DFT-r2SCAN predicts that cubic metallic rhodium (Fm-3m, #225) (uniaxial tension along [111] superimposed on a constant hydrostatic pressure of 4 GPa, other stress components relaxed, stress and strain relative to the hydrostatic state) (remark: run without spin, though a magnetic state lies lower at the highest stress; past the first instability in r2SCAN) has a shortest interatomic distance d(Rh–Rh) at the highest stress for pairs that were neighbours before straining of 2.59 Å and a largest separation of initially neighboring rhodium atoms at the highest stress reached of 3.07 Å.